Simulation summary

Task: estimate the r2SCAN result for orthorhombic Sc2Ir2B (space group Amm2, orthorhombic).
Answer: volume 14.5 Å³ per atom

Q: What does r2SCAN give for orthorhombic NaRuO3 (space group Pnma, orthorhombic)?
A: The energy of formation is -1.38 eV per atom.

Q: What does r²SCAN+rVV10 give for In2Ge3Sb2 (space group R-3m)?
A: The volume is 27.0 Å³ per atom.

Task: estimate the r2SCAN result for trigonal Sc2IrO6 (space group P-31m, trigonal).
Answer: volume 11.2 Å³ per atom

Q: What does r²SCAN+rVV10 give for the (101) surface of Cr4Pd (space group I4/mmm)?
A: The surface energy is 2.25 J/m².

Q: What does r2SCAN give for monoclinic HfSi2N4 (space group C2/c, monoclinic)?
A: The volume is 11.1 Å³ per atom.

Q: What does r2SCAN give for Sr2Cu2IrO5 (space group Cmce)?
A: The density is 7.39 g/cm³, the energy above competing phases is 64 meV/atom, the cohesive energy is 4.92 eV/atom and the states at Fermi level is 0.21 per eV per atom.

Task: estimate the r²SCAN+rVV10 result for monoclinic PtGaTaTe5 (space group P2_1/m, monoclinic).
Answer: energy of formation -0.38 eV per atom

Task: estimate the r2SCAN result for tetragonal Na2CoSn5 (space group I-42d, tetragonal).
Answer: shear modulus 21 GPa and Young's modulus 54 GPa

Task: estimate the r2SCAN result for Zn9Fe3N8 (space group P-1).
Answer: bulk modulus 148 GPa

Q: What does r2SCAN give for Ca2MnGeO6 (space group P21/c)?
A: The volume is 10.3 Å³ per atom.

Task: estimate the r²SCAN+U result for triclinic Lu2NiO4 (space group P-1, triclinic).
Answer: energy of formation -3.08 eV per atom

Task: estimate the r²SCAN+U+rVV10 result for monoclinic LaFeSnO5 (space group Pc, monoclinic).
Answer: largest atomic moment 3.97 μB, magnetisation 0.00 T and lead of parallel spins over the best other order -83 meV per magnetic atom

Task: estimate the r2SCAN result for rhombohedral MgReF6 (space group R-3, rhombohedral).
Answer: energy of formation -2.91 eV per atom

Q: What does r2SCAN give for monoclinic TiV2C3 (space group C2/m, monoclinic)?
A: The shear modulus is 220 GPa and the Young's modulus is 531 GPa.

Q: What does r²SCAN+rVV10 give for Si3As2Se3 (space group Cmc21)?
A: The density is 4.04 g/cm³, the energy above competing phases is 20 meV/atom and the cohesive energy is 3.90 eV/atom.